crystal & symmetry & functional & remark & energy of formation [eV per atom] \\
\hline
Mg1 Mn2 Rh3 & #123 & r²SCAN+rVV10 & doubtful: it includes the strain energy of another functional's geometry & -0.44 \\
I2 Nb1 Se1 Te1 & #12 & r²SCAN+D3(BJ) & - & -0.72 \\
Ag1 Pt6 Zr1 & #123 & LDA & - & -0.56 \\
Cr8 N1 & #136 & LDA & doubtful: it includes the strain energy of another functional's geometry & -0.12 \\
La6ZnBi2 & P-62m & LDA & doubtful: it includes the strain energy of another functional's geometry & -0.55 \\
Ag1 Au1 Li1 O4 P1 & #82 & PBEsol & - & -1.38 \\
Pt2 Rh1 Zn1 & #139 & HSE06 & doubtful: it includes the strain energy of another functional's geometry & -0.40 \\
Pb3 S1 Sn1 Te3 & #8 & PBEsol & - & -0.37 \\
Au1 Ca1 In1 & #62 & WC & doubtful: it includes the strain energy of another functional's geometry & -0.70 \\
As1 In2 P1 & #31 & PBEsol & - & -0.20 \\
Co3 Fe1 Sc2 & #194 & PET-OMat-S (machine-learned potential) & - & -0.33 \\
Al3 Co3 Cu2 Ta1 & #38 & mBEEF & doubtful: it includes the strain energy of another functional's geometry & -0.22 \\
RbCaF3 (rubidium calcium fluoride) & #127 & SCAN+rVV10 & doubtful: it includes the strain energy of another functional's geometry & -3.77 \\
B1 Hf2 N1 & #63 & r²SCAN+SOC & doubtful: it includes the strain energy of another functional's geometry & -1.34 \\
Ag4 Al1 Au4 & #8 & HSE06 & - & -0.11 \\
Ca2 Co1 O6 W1 & #225 & WC & - & -2.29 \\